First-principles data

hydrolytic Si–O bond scission by water alone in aqueous Si(OH)3-OGa(OH)2(H2O) (a molecular model of gallium silicate), model with 3 extra explicit waters, reacting associatively in pure water by PBE0-D3(BJ)/SMD//B3LYP-D4 (remark: this method missed its lab check; includes the metal's uptake of water; the metal may hold too few waters; forms with a further bridge, which can be much lower, were left out) → Gibbs free energy of the reactant complex relative to the separated reactants at 25 °C -22.8 kJ mol⁻¹, G(TS1) − G(separated reactants) for Si–O formation at 25 °C 47.8 kJ mol⁻¹, Gibbs free energy of the first intermediate (adduct) relative to the separated reactants at 25 °C 45.7 kJ mol⁻¹, Gibbs free energy of the second transition state (H transfer) relative to the separated reactants at 25 °C 58.3 kJ mol⁻¹, relative Gibbs energy of the adduct INT2 (25 °C, separated reactants as zero) 38.9 kJ mol⁻¹, G(TS3, Si-O breaking) − ΣG(isolated reactants) at 25 °C 45.3 kJ mol⁻¹
CH3-terminated α-cristobalite SiO2(101) (4.9 Si-CH3/nm²), surface Si atom (bonded to 3 O, and to O of the adsorbate; 2.3 Å below the adsorbate-free surface's top heavy atom) beside reacted N2O (turned into CH3N2O (with CH3 from the slab, on Si)), at a coverage of 0.61/nm² by HSE06 ΔSCF on r2SCAN+rVV10 geometries (remark: its lab check passed, but had no case like this; other products may be lower) → Si 2p3/2 core-level binding energy (CLBE, from the surface's pre-adsorption vacuum level, aligned to one measured peak) 107.56 eV, binding energy offset of the silicon 2p3/2 photoemission peak from the substrate's own peak 0.10 eV
LiRhAl2 (Fm-3m) by r2SCAN + SOC + Boltzmann transport (remark: the same calculation in r2SCAN missed its lab check) → phonon-limited electron mean free path at 295 K, calculated as ρλ divided by the phonon-limited resistivity 9.68 nm, current-weighted average mean free path of electrons at 295 K 10.5 nm
strontium-doped Hf0.5Zr0.5O2 in the polar Pca2_1 phase, Sr on 3.12% of cation sites with compensating V_O on 1.56% of O sites, (001)-oriented film, ε = +1% (biaxial), one Zr16Hf15SrO63 special quasirandom structure, monodomain, x1 along the long cell axis, x3 along P referenced to fluorite by r2SCAN+rVV10 → piezoelectric tensor component e33 at fixed internal coordinates 0.57 C/m², internal-strain part of the piezoelectric stress constant e33 -2.34 C/m², elastic stiffness coefficient C33, clamped-ion contribution 417 GPa
a single Ta adatom on TiN(111), with a full layer of O in the places of the next N by transition-state theory on RPBE (remark: the same calculation in r2SCAN+rVV10 missed its lab check on barriers; an idealized termination; the prefactor is assumed, and may be tenfold off) → single-path hopping rate in the most favourable direction at 25 °C 3.3e-05 s⁻¹, single-path hopping rate in the most favourable direction at 100 °C 0.12 s⁻¹, single-path hopping rate in the most favourable direction at 250 °C 1600 s⁻¹, single-path hopping rate in the most favourable direction at 400 °C 310000 s⁻¹
OH⁻-induced rupture of the Si–H bond of Si(OH)2F-H in aqueous media, 1 M etchant, 3 more waters treated explicitly, associative channel by LC-ωPBE-D3(BJ)/SMD//B3LYP-D4 (remark: this method missed its lab check; the change with temperature is unreliable) → base-10 logarithm of the per-bond Eyring rate in s⁻¹ at 80 °C and an etchant concentration of 1 mol L⁻¹ 5.9
gas-phase dissociative ionization e⁻ + WO2H(OiPr) → WO2(OiPr)⁺ + H + 2 e⁻ by r2SCAN-D4//ωB97X-D3(BJ) (remark: not checked against measurements) → 0 K thermochemical limit for the reaction 11.83 eV
low-density amorphous InGaZnO4 (4.75 g/cm³) with one O atom replaced by N, O site with Ga–O = 1.84 Å and In–O = 2.04, 2.11 Å before defect formation by DFT (r2SCAN) (remark: a learned potential made the glass; not checked against measurements, and a related check on crystals missed; the RPA puts such levels lower in energy; one site in one model) → E_CBM - E(1-/1+) 0.95 eV
gaseous CrO3, name: chromium trioxide by B2GP-PLYP-D3(BJ)//ωB97X-D3(BJ) (remark: not checked against measurements; the double hybrid and the other functionals disagree; spin-contaminated) → electron affinity (vertical) 2.19 eV, adiabatic electron affinity E_ea 1.84 eV, vertical detachment energy (VDE) of the anion 1.66 eV
gaseous WCl2Br3⁺, singlet, cation of: tribromodichlorotungsten by ωB97X-D3(BJ) → central atom–ligand distance d(W–Cl) 2.236 Å, central atom–ligand distance d(W–Br) 2.338 Å, Br–W–Br interatomic angle 120 deg, angle between the W–Br and W–Cl bonds 90 deg, Cl–W–Cl interatomic angle 180 deg
SrZn2Ge2 (I4/mmm), r2SCAN structure by r2SCAN + Boltzmann transport with a constant mean free path (remark: this method missed its lab check; the bands' parts of the mean Hall coefficient nearly cancel, so unequal scattering could change even its sign) → ordinary R_H (B ∥ a, B → 0, 295 K) 5.49 ×10⁻¹⁰ m³/C, low-field ordinary Hall coeff. (295 K, B ∥ c, n-type negative) 0.948 ×10⁻¹⁰ m³/C, ordinary R_H at 295 K (low-field limit, directional average, negative if electron-like) 3.98 ×10⁻¹⁰ m³/C
amorphous In-Ga-Zn oxide (In:Ga:Zn = 3:2:1), hydroxyl's H at interstitial H (charge +1) by DFT (r2SCAN) (remark: such values missed their lab check, which had only other elements; a learned potential made the glass; some sites include a lasting rearrangement of the glass) → absolute ²H quadrupole coupling constant C_Q, averaged over 8 sites 0.240 MHz, ²H C_Q magnitude (min. of 8 sites) 0.152 MHz, maximum magnitude of the ²H quadrupolar coupling constant C_Q over 8 sites 0.283 MHz, ²H C_Q magnitude std. dev. (1σ, 8 sites) 0.039 MHz